| Crystal | Space group | Case | Functional | Result |
|---|---|---|---|---|
| Zr3Ti3Ge2Si | P-62m | - | PBEsol | DOS within ~0.2 eV of E_F 0.618 states/eV per atom; G_VRH 85.12 GPa; VRH-averaged elastic modulus E 212.9 GPa; elastic stiffness c11 257.9 GPa; elastic stiffness c12 74.91 GPa; elastic stiffness c13 106.0 GPa |
| Ga5NiSc | P4/mmm | - | HSE06 | DOS within ~0.2 eV of E_F 0.331 states/eV per atom |
| Pd8Te | I4/mmm | +1% uniaxial strain along [001] | vdW-DF2 | DOS within ~0.2 eV of E_F 1.026 states/eV per atom |
| GaCu2TiLa | I-4m2 | on the lattice of LaTiIr2Ga | r2SCAN | DOS within ~0.2 eV of E_F 0.858 states/eV per atom; direction-averaged Drude plasma frequency 2.426 eV; free-carrier plasma energy in the ab plane 2.497 eV; intraband plasma energy for polarisation parallel to the c axis 2.277 eV; directionally averaged resistivity–mean free path product 21.24 10⁻¹⁶ Ω m²; ab-plane ρ × λ 19.93 10⁻¹⁶ Ω m² |
| InCu2 | C2/c | - | PBEsol | DOS within ~0.2 eV of E_F 0.282 states/eV per atom |
| InAlCd4Sr2Si2 | C2 | - | r2SCAN | DOS within ~0.2 eV of E_F 0.214 states/eV per atom |
| Au2BaB2 | I4/mmm | - | vdW-DF-cx | DOS within ~0.2 eV of E_F 0.366 states/eV per atom |
| Ga3NiLa | I4mm | - | PBEsol | DOS within ~0.2 eV of E_F 0.499 states/eV per atom; direction-averaged Drude plasma frequency 4.647 eV; free-carrier plasma energy in the ab plane 4.782 eV; intraband plasma energy for polarisation parallel to the c axis 4.365 eV; directionally averaged resistivity–mean free path product 13.20 10⁻¹⁶ Ω m²; ab-plane ρ × λ 12.52 10⁻¹⁶ Ω m² |
| fluorite-type cobalt disilicide | Fm-3m | +1% biaxial strain in the (111) plane | HSE06 | DOS within ~0.2 eV of E_F 0.266 states/eV per atom; average band velocity magnitude at E_F 9.579 10⁵ m/s |
| Al3Ag2 | I4/mmm | - | PBEsol | DOS within ~0.2 eV of E_F 0.247 states/eV per atom; direction-averaged Drude plasma frequency 8.080 eV; free-carrier plasma energy in the ab plane 9.423 eV; intraband plasma energy for polarisation parallel to the c axis 4.271 eV; directionally averaged resistivity–mean free path product 10.16 10⁻¹⁶ Ω m²; ab-plane ρ × λ 7.630 10⁻¹⁶ Ω m² |
| Ni2Ga2Si | P-3m1 | - | PBEsol | DOS within ~0.2 eV of E_F 0.243 states/eV per atom; G_VRH 79.15 GPa; VRH-averaged elastic modulus E 203.2 GPa; elastic stiffness c11 256.5 GPa; elastic stiffness c12 119.5 GPa; elastic stiffness c13 88.02 GPa |
| tricobalt nitride | P6322 | +1.5% uniaxial strain along [0001] | rMGGAC | DOS within ~0.2 eV of E_F 0.855 states/eV per atom; spin polarisation near the Fermi level -72.87 %; max. atomic spin moment m_s 1.390 Bohr magnetons |
| Pd3Sr2 | Immm | - | BEEF-vdW | DOS within ~0.2 eV of E_F 0.372 states/eV per atom |
| Pb2ZnSnSe4 | P2/m | - | r2SCAN | DOS within ~0.2 eV of E_F 0.049 states/eV per atom |
| Mo3Nb2 | C2/m | - | mBEEF | DOS within ~0.2 eV of E_F 0.544 states/eV per atom |
| AuLaMgGe2 | I-4m2 | - | HSE03 | DOS within ~0.2 eV of E_F 0.429 states/eV per atom |
| Hf4PtZn | Cmmm | - | r2SCAN | DOS within ~0.2 eV of E_F 0.605 states/eV per atom |
| Al2ZnAgBa | Imm2 | - | WC | DOS within ~0.2 eV of E_F 0.659 states/eV per atom |
| Zr2TiZn | P42/mmc | - | PBEsol | DOS within ~0.2 eV of E_F 0.975 states/eV per atom; G_VRH 58.22 GPa; VRH-averaged elastic modulus E 148.1 GPa; elastic stiffness c11 208.7 GPa; elastic stiffness c12 58.06 GPa; elastic stiffness c13 56.99 GPa |
| GaTi3C | Cmcm | -1.6% uniaxial strain along [001] | r²SCAN-L | DOS within ~0.2 eV of E_F 0.663 states/eV per atom |
| EuGe2-type barium silicide | - | -0.8% uniaxial strain along [11-20] | r2SCAN | DOS within ~0.2 eV of E_F 0.285 states/eV per atom; average band velocity magnitude at E_F 5.723 10⁵ m/s; direction-averaged Drude plasma frequency 3.371 eV; directionally averaged resistivity–mean free path product 28.92 10⁻¹⁶ Ω m²; E_strained − E_unstrained 0.430 meV atom⁻¹; σ (uniaxial, tension positive) -0.741 GPa |
| La4NiAl3 | Pmm2 | - | r²SCAN+rVV10 | DOS within ~0.2 eV of E_F 0.938 states/eV per atom |
| CoNiSi2 | P21 | - | optB88-vdW | DOS within ~0.2 eV of E_F 0.402 states/eV per atom |
| Ni3Nb | Pm-3n | - | LDA | DOS within ~0.2 eV of E_F 0.891 states/eV per atom |